Calculations on RbCaH2F [P4/mmm] (+1.6% uniaxial strain parallel to [100]) with GGA-PBEsol yield a minimum optical phonon frequency ω_min at the Γ point (imaginary modes negative) of 58.55 cm-1, a mean high-frequency relative permittivity of 2.885 and a zero-frequency electronic refractive index (directional average) of 1.698.
Calculations on CdZn4Se4Te [Cm] with PET-OMAD-S (machine-learned potential) yield a Voigt–Reuss–Hill shear modulus of 23.57 GPa, a Hill-averaged Young's modulus of 62.07 GPa, a Hill-averaged Poisson ratio of 0.317, an isotropic aggregate VP of 3.983 km s⁻¹, a polycrystalline shear wave velocity of 2.063 km s⁻¹ and a Debye temperature from elastic constants of 236.7 K.
With mBEEF, we obtain for HfNbAg [P4/nmm] a ΔHf of -0.1 eV atom⁻¹.
With PET-OMat-S (machine-learned potential), we obtain for Rb2SBr6 [Fm-3m] a ΔHf of -0.9 eV atom⁻¹.
With vdW-DF2, we obtain for Ba2LaTaO6 [R-3] ((0001)-plane biaxial strain: -1%) an E_strain of 2.395 meV/atom and a half-trace of the in-plane stress tensor (compression negative) of -2.091 GPa.
With rVV10, we obtain for ordered Sb2S1.5Se0.5Te [R3m] (+3.6% [11-20]/[1-100] shear strain) a computed energy gap of 0.2 eV.
Calculations on ordered BaZr0.5Ti0.5O3 [Fm-3m] with MACE-MPA-0 (machine-learned potential) (remark: doubtful: the cell and its end members may not have kept one structure) yield an energy of mixing ΔE_mix (reference states: BaTiO3 and BaZrO3, both in space group R3m) of 4.323 meV/atom.
With optB88-vdW, we obtain for GeSiS4 [I-4] (remark: doubtful: it relaxed to a cell whose proportions differ from the given one's by over 8%) a ΔHf of -0.6 eV atom⁻¹.
With HISS, we obtain for CaIrRuGe2 [I-4m2] (cell parameters taken from CaCoRuGe2) a density of states N(E) averaged over approximately EF ± 0.2 eV of 0.328 states/eV per atom.
With vdW-DF3-opt2, we obtain for ordered GaP0.4As0.2Sb0.4 [R3m] (remark: doubtful: it includes the strain energy of another functional's geometry) a ΔHf of -0.2 eV atom⁻¹.
With r²SCAN, we obtain for CsAuSe3 [C2/c] (+3.6% [001]/[010] shear strain) an E_strain of 0.498 meV/atom and a τ_shear of 0.136 GPa.
With GGA-PBEsol, we obtain for AgZn3InS5 [P1] (at 3 GPa) (remark: doubtful) a mean high-frequency relative permittivity of 6.713 and a zero-frequency electronic refractive index (directional average) of 2.591. Measurements on AgZn3InS5 (phase not stated) at ambient pressure find a refractive index of 2.4 (at 639 nm, in the basal plane, 298 K).
Calculations on CoRu3Ni4 [P4/mmm] with PBEsol+SOC yield a total magnetic moment per atom of 0.3 μB/atom.
Calculations on Sc3RuAl3Sn2 [P-62m] with rev-vdW-DF2 yield a density of states N(E) averaged over approximately EF ± 0.2 eV of 0.341 states/eV per atom.
With r2SCAN+SOC, we obtain for AuSnAs [P3m1] a density of states N(E) averaged over approximately EF ± 0.2 eV of 0.447 states/eV per atom.
With r2SCAN+SOC, we obtain for HfWZr2C4 [Pmmm] an average volume per atom of 12 A^3/atom.